{"compound": "FrLiHgSe2", "space_group": "I-4m2", "system": "Bi-on-Se substitution, 1 out of 10", "method": "HSE06", "calculated maximum gap around the Fermi energy [eV]": 1.131, "calculated highest occupied to lowest unoccupied eigenvalue gap [eV]": 1.131, "total magnetic moment per cell [μ_B]": 1, "highest spin moment of any atom [μ_B]": 0.388}
{"compound": "Cd3ZnS2Te2", "space_group": "P3m1", "system": "neutral Cd vacancy defect (site 3 of 3), pure-element reservoirs, 32-atom supercell", "method": "PET-OMat-S (machine-learned potential)", "formation enthalpy [eV]": 2.42}
{"compound": "Ni12AgSn3", "space_group": "P4/mmm", "method": "PBEsol", "length of lattice vector a [Å]": 3.671, "unit-cell edge length c [Å]": 14.62}
{"compound": "Cd5SSeTe3", "space_group": "Cm", "system": "(010) face, t_film = 4.4 Å", "method": "TM", "calculated E_gap [eV]": 2.17}